First-principles data

compound	symmetry	case	functional	remark	total Fermi surface area, summed over both spins [Å⁻²]	⟨vF⟩ [×10⁵ m/s]	density of states at the Fermi level [states/(eV atom)]
D022 niobium trialuminide	-	D0₂₂ phase	DFT-HSE06	not checked against measurements	3.21	5.29	0.0825
fcc rhodium metal	-	-	r²SCAN + SOC	not checked against measurements	92.3	6.77	1.22
LiRhIn2	Fm-3m	-	r²SCAN + SOC	not checked against measurements	31.9	9.72	0.352
Mg2Cu	Fddd, #70	a < b < c	r²SCAN + SOC	not checked against measurements	21.7	9.42	0.276
orthorhombic platinum silicide	Pnma, #62	-	LAK	not checked against measurements; the lattice has imaginary phonons at 295 K in one or more functionals	18.1	8.27	0.220
D022 NbPd3	-	-	LAK	not checked against measurements	23.0	5.65	0.456
Cu2HfIn	Fm-3m, #225	-	LAK	not checked against measurements	24.2	8.18	0.293
A15 Mo3Ge	-	-	DFT-HSE06	not checked against measurements	32.4	7.52	0.411
L12 Al3Lu	Pm-3m	-	DFT-r2SCAN	not checked against measurements	23.1	10.5	0.277
tetragonal tungsten disilicide	I4/mmm, #139	-	DFT-r2SCAN	not checked against measurements	5.94	7.82	0.0640
tetragonal zirconium trialuminide	-	D0₂₃ structure	RPBE	not checked against measurements	15.6	7.23	0.262
CaCu2Ge2	I4/mmm, #139	-	r²SCAN + SOC	not checked against measurements	24.4	9.15	0.291
TiAl3-type TaPd3	-	-	TASK	not checked against measurements	20.5	6.78	0.311
L12 NbRh3	-	-	LAK	not checked against measurements	32.1	6.46	0.491
L12 TaIr3	Pm-3m	-	DFT-PBEsol	not checked against measurements	23.7	7.71	0.311
CrB-type niobium monoboride	-	-	DFT-PBEsol	not checked against measurements	21.9	6.79	0.237